DFT results

Q: What does r²SCAN+rVV10 give for F adsorbed on clean HfN(100), coverage 2.5 nm⁻² (cell area 0.81 nm²) (remark: from a provisional projection)?
A: The mean ICOHP per F-Hf bond, added F with 1 Hf neighbors is -6.87 eV and the mean ICOBI per F–Hf bond, added F with 1 Hf neighbors is 0.78.